DFT results

rhombohedral WS2
functional: r2SCAN+D4
ΔHf: -0.92 eV per atom
measured: WS2 (C7, P63/mmc): formation enthalpy -259.4 kJ/mol (298.15 K)

Sn2GeBr6 in C2/m
functional: r2SCAN+rVV10
ΔHf: -0.74 eV per atom